Relaxed structures from a DFT study of H on N's site at the threading mixed (a+c) dislocation in AlN (P63mc)

They can include metastable forms and reference structures, such as a clean host or a free molecule. Learned potentials proposed many of the starting structures, and made any amorphous part.

The defect in the dipole's cell (Al336HN335, charge +1, net moment 1 μB), relaxed in r2SCAN:
672
Lattice="18.421 -18.8895 1.8583 18.7425 18.8895 -2.6399 0 0 9.9566" pbc="T T T"
N 22.894 11.654 -1.551
N 16.707 11.741 -1.475
Al 27.507 7.236 -1.397
N 19.829 11.697 -1.431
N 15.29 14.506 -1.372
Al 25.946 9.856 -1.268
N 18.454 14.422 -1.254
N 21.547 14.375 -1.287
Al 24.452 7.207 -1.072
Al 13.503 9.933 -1.144
Al 26.103 4.581 -1.04
Al 15.119 7.198 -0.996
Al 22.881 9.871 -1.001
Al 24.461 12.521 -1.024
N 20.372 17.096 -0.982
N 17.282 17.163 -0.973
Al 18.269 7.211 -0.884
Al 21.38 7.2 -0.909
Al 16.659 9.916 -0.942
Al 19.791 9.894 -0.894
Al 15.139 12.649 -0.937
Al 27.907 2.018 -0.78
Al 16.845 4.513 -0.795
Al 19.973 4.517 -0.766
Al 23.06 4.518 -0.838
Al 18.298 12.599 -0.8
Al 21.405 12.568 -0.828
Al 31.369 1.248 -0.704
Al 24.852 1.848 -0.663
Al 34.465 0.973 -0.638
Al 18.689 1.819 -0.573
Al 21.775 1.818 -0.594
Al 16.944 15.335 -0.608
Al 20.06 15.281 -0.583
Al 29.57 -0.513 -0.54
Al 23.591 -0.883 -0.371
Al 26.655 -0.809 -0.378
N 31.761 4.61 -0.351
Al 18.892 18.005 -0.278
Al 25.459 -3.575 -0.094
Al 9.437 0.451 -0.071
Al 33.368 3.706 -0.139
N 30.395 -4.293 -0.001
N 7.09 4.41 -0.013
Al 28.647 -3.488 0.128
Al 6.543 0.775 0.053
Al 3.482 0.863 0.059
Al 27.192 -6.261 0.202
Al 13.181 -3.676 0.233
N 8.838 7.094 0.31
Al 5.423 3.533 0.388
N 10.376 4.265 0.485
N 29.081 4.572 0.513
N 27.46 7.232 0.479
N 10.412 9.91 0.47
Al 30.361 -6.144 0.562
N 8.714 -4.663 0.627
Al 8.618 3.429 0.603
N 25.906 9.877 0.615
Al 11.769 -6.36 0.707
Al 7.195 6.201 0.705
N 11.971 7.11 0.66
N 7.176 -7.279 0.789
N 26.076 4.551 0.843
N 24.433 7.205 0.816
N 13.526 9.938 0.773
N 32.632 -1.589 0.924
Al 29.04 6.402 0.929
N 15.134 7.188 0.916
N 22.858 9.884 0.891
N 24.411 12.558 0.862
Al 10.262 -9.004 0.983
Al 10.268 -3.865 0.992
Al 30.631 3.651 0.975
N 13.686 4.407 0.968
Al 10.366 6.117 1.049
N 18.279 7.205 1.02
N 21.379 7.198 0.987
Al 27.479 9.006 1.044
N 16.669 9.921 0.965
N 19.785 9.902 1.005
N 15.155 12.668 0.972
Al 32.214 -3.438 1.098
N 27.93 1.921 1.117
N 16.866 4.492 1.113
N 19.989 4.503 1.135
N 23.063 4.504 1.056
N 18.285 12.617 1.102
N 21.372 12.593 1.068
Al 8.743 -6.408 1.2
N 5.814 -4.578 1.161
N 31.247 1.678 1.178
N 24.875 1.822 1.238
Al 11.943 8.963 1.205
N 29.573 -0.577 1.337
N 34.427 1.049 1.274
N 12.504 1.608 1.331
N 15.614 1.761 1.317
N 18.712 1.8 1.329
N 21.8 1.801 1.307
Al 25.998 6.342 1.324
N 20.009 15.315 1.317
N 16.902 15.356 1.296
Al 27.609 3.705 1.414
Al 13.563 6.252 1.423
Al 24.416 8.985 1.375
Al 13.523 11.771 1.369
N 7.787 -1.968 1.495
N 20.537 -0.908 1.54
N 23.618 -0.903 1.53
N 26.676 -0.848 1.519
Al 12.167 3.436 1.545
Al 22.939 6.305 1.549
Al 15.083 9.015 1.464
Al 22.91 11.651 1.538
N 4.714 -1.839 1.599
N 11.32 -1.332 1.632
N 14.359 -0.995 1.636
N 17.449 -0.918 1.573
Al 34.255 -0.796 1.621
Al 16.723 6.311 1.6
Al 19.849 6.31 1.637
Al 18.227 9.009 1.583
Al 21.338 8.988 1.554
Al 16.695 11.72 1.594
Al 19.828 11.684 1.647
N 18.847 18.044 1.619
N 22.311 -14.393 1.711
N 19.187 -14.345 1.725
Al 7.376 -3.749 1.723
N 22.356 -3.622 1.744
Al 15.33 3.581 1.721
Al 24.622 3.631 1.653
N 33.353 3.834 1.747
Al 15.262 14.447 1.69
N 19.255 -3.614 1.76
N 25.488 -3.601 1.815
Al 31.305 -0.618 1.792
N 9.411 0.482 1.792
Al 18.461 3.613 1.78
Al 21.559 3.61 1.759
Al 18.436 14.386 1.818
Al 21.536 14.352 1.796
Al 18.822 -17.986 1.943
N 16.123 -14.274 1.879
N 20.926 -11.691 1.873
N 24.077 -11.742 1.935
N 22.552 -9.025 1.94
N 20.947 -6.319 1.881
N 24.073 -6.328 1.926
N 16.182 -3.631 1.866
N 6.551 0.814 1.942
Al 23.372 0.913 1.949
Al 26.45 0.976 1.895
Al 29.481 1.228 1.916
N 17.825 -11.647 1.965
N 19.432 -8.993 1.959
N 17.85 -6.306 1.963
Al 4.385 -3.648 1.974
N 28.666 -3.492 2.021
Al 14.132 0.834 2.012
N 3.496 0.892 1.957
Al 17.204 0.898 1.995
Al 20.288 0.905 1.981
N 16.344 -8.977 2.127
N 25.698 -9.035 2.066
N 27.222 -6.273 2.111
N 13.156 -3.755 2.1
Al 32.987 2.052 2.053
Al 17.283 17.109 2.106
Al 20.356 17.065 2.095
Al 20.719 -15.301 2.211
N 14.755 -11.614 2.237
N 14.783 -6.336 2.184
Al 19.027 -1.802 2.214
Al 22.109 -1.805 2.193
Al 25.196 -1.777 2.21
Al 28.274 -1.668 2.21
Al 11.172 0.522 2.177
Al 17.643 -15.263 2.288
Al 15.955 -1.821 2.285
Al 9.484 -1.488 2.333
Al 6.335 -1.021 2.276
Al 3.231 -0.93 2.33
N 5.445 3.568 2.295
Al 19.367 -12.584 2.446
Al 22.47 -12.622 2.425
N 13.266 -8.966 2.444
Al 20.823 -4.509 2.384
Al 23.941 -4.506 2.412
Al 12.903 -1.964 2.394
Al 20.984 -9.906 2.513
Al 19.411 -7.199 2.527
Al 22.511 -7.217 2.501
N 30.411 -6.144 2.484
Al 17.749 -4.502 2.456
N 8.63 3.432 2.493
Al 16.311 -12.534 2.635
Al 17.902 -9.877 2.615
Al 24.106 -9.938 2.562
Al 25.65 -7.207 2.612
N 11.716 -6.336 2.586
Al 27.117 -4.432 2.565
Al 8.186 1.589 2.649
N 7.224 6.22 2.615
N 11.711 -11.59 2.664
Al 16.351 -7.195 2.691
Al 14.724 -4.544 2.653
Al 5.101 1.738 2.654
Al 2.014 1.797 2.656
Al 27.249 -9.955 2.76
N 10.141 -3.657 2.764
N 30.47 3.897 2.81
Al 32.084 4.796 2.81
N 28.942 6.463 2.79
N 8.857 8.927 2.818
Al 14.839 -9.846 2.871
N 10.208 -8.991 2.862
Al 28.802 -7.133 2.876
N 27.419 9.009 2.93
Al 13.27 -12.505 2.99
Al 13.3 -7.196 3.008
N 32.16 -3.432 2.978
Al 7.097 4.369 3.05
N 10.422 6.12 2.971
N 8.687 -6.359 3.078
Al 11.703 -4.545 3.099
Al 30.434 -4.32 3.089
N 11.978 8.954 3.122
N 25.946 6.315 3.218
Al 11.794 -9.841 3.27
N 27.511 3.674 3.278
N 13.591 6.239 3.333
N 24.377 8.968 3.265
N 13.548 11.781 3.285
Al 10.264 -7.237 3.45
N 12.148 3.447 3.437
Al 28.946 4.77 3.448
N 22.9 6.28 3.445
Al 8.81 7.08 3.37
N 15.1 9.014 3.375
N 22.892 11.657 3.428
N 34.226 -0.768 3.505
N 24.558 3.591 3.549
N 16.72 6.298 3.506
N 19.826 6.293 3.538
N 18.226 9.008 3.486
N 21.319 8.981 3.451
Al 10.384 9.9 3.532
N 16.709 11.736 3.503
N 19.83 11.696 3.547
N 7.276 -3.665 3.588
N 31.321 -0.501 3.627
N 15.309 3.561 3.627
Al 10.425 4.292 3.571
Al 27.472 7.29 3.604
N 15.296 14.488 3.604
Al 8.832 -4.62 3.745
N 18.429 3.588 3.684
N 21.513 3.579 3.659
Al 11.953 7.118 3.721
Al 25.933 9.874 3.714
N 18.457 14.416 3.723
N 21.547 14.375 3.691
N 18.825 -17.951 3.844
N 23.328 0.875 3.849
N 26.417 0.945 3.795
N 29.473 1.24 3.785
Al 13.503 9.931 3.835
Al 7.221 -7.257 3.886
N 4.316 -3.604 3.866
N 14.106 0.801 3.907
N 17.17 0.866 3.894
N 20.248 0.872 3.882
N 33.02 2.057 3.929
Al 24.438 7.213 3.906
Al 32.645 -1.657 3.993
Al 13.662 4.449 4.029
Al 26.054 4.582 3.966
Al 15.118 7.198 3.982
Al 16.66 9.913 4.036
Al 22.876 9.874 3.978
Al 24.456 12.528 3.955
Al 15.141 12.641 4.041
N 17.293 17.145 4.008
N 20.376 17.094 3.997
N 20.736 -15.275 4.113
N 18.988 -1.833 4.113
N 22.074 -1.837 4.094
N 25.17 -1.811 4.111
N 28.25 -1.719 4.098
N 11.153 0.554 4.053
Al 23.038 4.521 4.147
Al 18.267 7.211 4.095
Al 21.374 7.202 4.07
Al 19.79 9.893 4.084
N 17.651 -15.229 4.182
N 15.915 -1.858 4.181
N 9.427 -1.385 4.236
N 6.276 -0.968 4.178
N 3.176 -0.885 4.23
Al 27.874 2.016 4.225
Al 16.843 4.513 4.184
Al 19.966 4.518 4.214
Al 18.299 12.595 4.178
Al 21.403 12.569 4.151
N 19.369 -12.564 4.343
N 22.483 -12.6 4.328
Al 5.828 -4.598 4.258
N 17.709 -4.525 4.349
N 20.796 -4.53 4.284
N 23.929 -4.527 4.32
N 12.885 -2.017 4.273
Al 34.488 0.977 4.33
Al 24.837 1.845 4.318
N 20.981 -9.897 4.413
N 19.389 -7.205 4.423
N 22.505 -7.223 4.405
Al 29.584 -0.546 4.449
Al 31.378 1.283 4.421
Al 12.505 1.675 4.401
Al 15.596 1.792 4.391
Al 18.687 1.819 4.405
Al 21.77 1.818 4.385
Al 16.945 15.323 4.37
Al 20.059 15.28 4.395
N 16.301 -12.499 4.521
N 17.885 -9.865 4.507
N 24.118 -9.931 4.47
N 25.662 -7.217 4.525
N 14.664 -4.575 4.537
N 27.12 -4.463 4.482
N 8.135 1.651 4.54
Al 17.346 -17.038 4.572
N 16.314 -7.195 4.578
Al 7.736 -2.043 4.594
Al 17.432 -0.892 4.65
Al 20.513 -0.89 4.617
Al 23.592 -0.885 4.608
Al 26.662 -0.818 4.601
N 1.974 1.838 4.555
N 5.06 1.784 4.553
N 32.103 4.853 4.631
Al 4.687 -1.872 4.677
Al 11.292 -1.21 4.727
Al 14.345 -0.95 4.711
Al 18.893 18.003 4.698
Al 19.241 -14.374 4.806
Al 22.339 -14.422 4.785
N 14.816 -9.814 4.751
N 28.837 -7.146 4.795
Al 19.242 -3.593 4.838
Al 22.334 -3.605 4.818
Al 30.662 3.749 4.771
N 13.26 -12.391 4.856
N 13.244 -7.212 4.891
Al 25.461 -3.578 4.885
Al 9.438 0.45 4.907
Al 33.463 3.713 4.893
Al 16.221 -14.297 4.967
Al 24.075 -11.755 5.004
Al 20.948 -11.702 4.951
Al 19.45 -8.986 5.04
Al 22.549 -9.022 5.014
Al 17.862 -6.283 5.046
Al 20.941 -6.306 4.959
Al 24.054 -6.315 4.999
N 11.619 -4.619 4.968
N 30.393 -4.299 4.979
Al 16.183 -3.6 4.95
Al 6.545 0.774 5.031
Al 3.487 0.861 5.037
N 7.094 4.409 4.966
Al 17.878 -11.65 5.055
N 11.746 -9.839 5.149
Al 25.678 -9.037 5.134
Al 28.648 -3.492 5.115
Al 16.388 -8.951 5.214
Al 27.192 -6.264 5.18
Al 13.183 -3.673 5.21
Al 14.847 -11.566 5.319
N 10.205 -7.26 5.328
Al 14.809 -6.304 5.277
N 29.123 4.615 5.341
N 8.839 7.094 5.288
Al 5.429 3.532 5.367
N 10.412 9.909 5.448
Al 13.323 -8.952 5.54
Al 30.361 -6.148 5.541
N 10.378 4.264 5.463
N 27.489 7.236 5.482
N 8.714 -4.656 5.606
Al 8.62 3.428 5.582
N 11.971 7.11 5.639
N 25.912 9.876 5.599
Al 11.769 -6.354 5.685
Al 7.197 6.201 5.684
Al 11.802 -11.57 5.776
N 7.169 -7.266 5.768
N 26.121 4.545 5.845
N 24.442 7.202 5.792
N 13.526 9.937 5.752
N 24.412 12.558 5.843
N 32.634 -1.627 5.884
N 13.686 4.407 5.946
Al 29.086 6.379 5.886
N 15.135 7.187 5.895
N 16.67 9.919 5.944
N 22.861 9.883 5.87
Al 10.255 -8.993 5.955
Al 10.268 -3.859 5.97
N 23.075 4.504 6.039
Al 10.367 6.117 6.027
N 18.281 7.205 5.999
N 21.383 7.197 5.967
Al 27.491 9.01 6.028
N 19.786 9.901 5.984
N 21.373 12.593 6.047
N 15.157 12.664 5.951
N 5.813 -4.573 6.139
Al 32.222 -3.447 6.069
N 27.952 1.946 6.112
N 16.867 4.492 6.092
N 19.993 4.503 6.115
N 18.285 12.617 6.081
Al 8.741 -6.401 6.178
N 34.502 1.019 6.233
N 24.88 1.82 6.214
Al 11.943 8.963 6.184
N 29.566 -0.637 6.323
N 31.448 1.23 6.341
N 12.505 1.608 6.309
N 15.614 1.762 6.295
N 18.713 1.801 6.307
N 21.802 1.801 6.285
Al 26.013 6.343 6.301
Al 13.523 11.77 6.347
N 20.007 15.316 6.296
N 16.901 15.353 6.276
Al 27.727 3.757 6.39
Al 13.564 6.252 6.401
Al 15.083 9.015 6.442
Al 24.419 8.983 6.353
N 17.32 -17.001 6.465
N 7.787 -1.965 6.474
N 20.537 -0.907 6.518
N 23.616 -0.902 6.508
N 26.675 -0.845 6.497
Al 12.167 3.436 6.523
Al 22.946 6.305 6.53
Al 21.34 8.988 6.533
Al 22.911 11.651 6.516
N 4.714 -1.837 6.578
N 11.32 -1.332 6.61
N 14.359 -0.994 6.614
N 17.45 -0.916 6.551
Al 34.254 -0.816 6.577
Al 24.647 3.63 6.626
Al 16.724 6.311 6.579
Al 19.852 6.31 6.617
Al 18.229 9.009 6.562
Al 16.696 11.719 6.573
Al 19.829 11.684 6.626
N 18.839 18.046 6.596
N 22.321 -14.393 6.689
N 19.213 -14.343 6.702
Al 7.375 -3.745 6.702
N 19.258 -3.61 6.738
N 22.357 -3.621 6.723
Al 15.331 3.581 6.699
Al 21.567 3.611 6.738
Al 15.262 14.444 6.667
N 16.184 -3.628 6.844
N 25.488 -3.6 6.794
Al 31.326 -0.606 6.785
N 9.412 0.483 6.77
Al 29.55 1.215 6.812
Al 18.464 3.613 6.759
N 33.334 3.747 6.774
Al 18.436 14.388 6.797
Al 21.535 14.353 6.774
Al 18.832 -17.988 6.918
N 16.192 -14.269 6.852
N 20.934 -11.689 6.851
N 24.081 -11.742 6.913
N 17.846 -11.638 6.945
N 19.439 -8.988 6.937
N 22.555 -9.024 6.918
N 17.857 -6.297 6.94
N 20.95 -6.317 6.86
N 24.074 -6.327 6.905
N 6.552 0.816 6.921
N 3.502 0.893 6.936
Al 23.378 0.915 6.926
Al 26.47 0.987 6.862
N 25.699 -9.036 7.045
Al 4.383 -3.645 6.953
N 28.663 -3.506 7.013
Al 14.133 0.835 6.99
Al 17.205 0.899 6.973
Al 20.29 0.907 6.959
Al 33.039 1.945 7.011
N 16.363 -8.953 7.104
N 27.221 -6.277 7.089
N 13.157 -3.753 7.078
Al 17.272 17.114 7.078
Al 20.351 17.067 7.072
Al 20.734 -15.303 7.191
N 14.807 -11.545 7.203
N 14.788 -6.328 7.161
Al 19.027 -1.8 7.192
Al 22.109 -1.803 7.171
Al 25.196 -1.772 7.185
Al 28.271 -1.678 7.19
Al 11.172 0.523 7.155
Al 17.681 -15.267 7.27
Al 15.955 -1.819 7.263
Al 9.483 -1.485 7.311
Al 6.334 -1.019 7.255
Al 3.231 -0.929 7.309
N 5.445 3.569 7.274
Al 19.378 -12.583 7.426
Al 22.475 -12.622 7.404
N 13.279 -8.949 7.425
Al 17.751 -4.497 7.434
Al 20.824 -4.508 7.362
Al 23.941 -4.505 7.39
Al 12.903 -1.963 7.372
Al 20.988 -9.905 7.492
Al 24.108 -9.938 7.541
Al 19.413 -7.196 7.505
Al 22.512 -7.216 7.48
N 30.411 -6.146 7.463
Al 27.112 -4.438 7.545
N 8.631 3.433 7.472
H 30.369 3.932 7.542
Al 16.326 -12.524 7.601
Al 17.909 -9.871 7.593
Al 25.65 -7.209 7.591
N 11.718 -6.331 7.564
Al 14.725 -4.539 7.631
Al 8.187 1.59 7.628
Al 5.103 1.739 7.633
Al 2.02 1.795 7.635
N 7.224 6.221 7.593
N 11.753 -11.569 7.651
Al 27.25 -9.956 7.738
Al 16.358 -7.182 7.67
N 10.141 -3.655 7.743
Al 31.924 4.627 7.71
N 10.21 -8.983 7.835
N 29.002 6.321 7.782
N 8.857 8.928 7.796
Al 14.863 -9.812 7.852
Al 28.802 -7.133 7.855
N 10.422 6.121 7.95
N 27.443 8.974 7.911
Al 13.346 -12.398 8.019
Al 13.303 -7.185 7.987
N 32.164 -3.444 7.955
Al 7.096 4.37 8.029
N 8.688 -6.357 8.057
Al 11.704 -4.541 8.077
Al 30.433 -4.319 8.062
N 11.978 8.955 8.1
Al 11.798 -9.823 8.24
N 25.956 6.308 8.184
N 24.383 8.962 8.242
N 27.635 3.699 8.277
N 13.591 6.239 8.312
Al 8.809 7.081 8.349
N 13.548 11.785 8.264
Al 10.265 -7.233 8.426
N 12.148 3.447 8.415
N 22.91 6.278 8.424
N 15.1 9.015 8.353
N 21.322 8.98 8.429
N 34.203 -0.773 8.473
N 24.595 3.59 8.518
Al 10.425 4.293 8.549
N 16.721 6.298 8.484
N 19.83 6.293 8.516
N 18.227 9.009 8.465
Al 10.384 9.901 8.51
N 7.275 -3.663 8.568
N 15.311 3.561 8.606
N 21.527 3.58 8.637
Al 29.135 4.671 8.623
Al 8.832 -4.618 8.723
N 31.276 -0.572 8.663
N 29.538 1.337 8.704
N 18.433 3.588 8.662
Al 11.953 7.118 8.699
N 18.844 -17.953 8.821
N 4.316 -3.603 8.845
N 23.338 0.879 8.828
N 26.439 0.956 8.764
Al 7.223 -7.256 8.865
N 14.106 0.8 8.886
N 17.171 0.866 8.872
N 20.251 0.873 8.861
N 32.999 2.029 8.893
Al 32.637 -1.681 8.973
N 11.153 0.554 9.031
Al 13.663 4.449 9.007
N 20.734 -15.275 9.094
N 18.987 -1.835 9.092
N 22.074 -1.836 9.073
N 25.168 -1.805 9.088
N 28.244 -1.695 9.081
N 17.642 -15.236 9.17
Al 5.828 -4.598 9.236
N 15.914 -1.86 9.159
N 9.426 -1.383 9.214
N 6.274 -0.966 9.157
N 3.172 -0.883 9.209
N 19.364 -12.567 9.324
N 22.481 -12.599 9.307
N 17.706 -4.53 9.329
N 20.795 -4.531 9.263
N 23.928 -4.525 9.298
N 12.883 -2.019 9.251
N 20.978 -9.899 9.392
N 24.117 -9.931 9.448
N 19.385 -7.209 9.402
N 22.504 -7.223 9.384
Al 12.505 1.674 9.38
Al 15.596 1.792 9.37
N 16.284 -12.522 9.493
N 17.877 -9.874 9.486
N 25.662 -7.216 9.504
N 14.663 -4.579 9.516
N 27.118 -4.459 9.46
N 8.134 1.652 9.519
N 1.965 1.837 9.535
N 5.057 1.785 9.532
Al 17.363 -17.051 9.552
N 16.307 -7.209 9.56
Al 7.735 -2.041 9.573
Al 17.431 -0.893 9.628
Al 20.512 -0.891 9.595
N 14.802 -9.856 9.741
Al 4.685 -1.871 9.655
Al 11.291 -1.21 9.705
Al 14.344 -0.951 9.69
Al 19.231 -14.377 9.786
Al 22.337 -14.421 9.764
N 28.836 -7.144 9.773
Al 19.24 -3.596 9.817
Al 22.333 -3.605 9.796
N 13.237 -12.492 9.895
Al 20.943 -11.703 9.929
N 13.243 -7.223 9.871
Al 20.938 -6.307 9.938
N 11.62 -4.624 9.946
Al 16.181 -3.603 9.93
Al 16.186 -14.317 9.954
Al 24.074 -11.754 9.982
Al 17.863 -11.663 10.029
Al 19.443 -8.991 10.019
Al 22.546 -9.023 9.993
Al 17.856 -6.291 10.026
Al 24.053 -6.314 9.977
N 11.744 -9.863 10.122
Al 25.678 -9.037 10.112
Al 16.376 -8.97 10.197
Al 14.83 -11.621 10.318
N 10.207 -7.271 10.307
Al 14.806 -6.311 10.258
Al 13.317 -8.967 10.519
Al 11.794 -11.591 10.754
N 17.3 -17.006 11.453
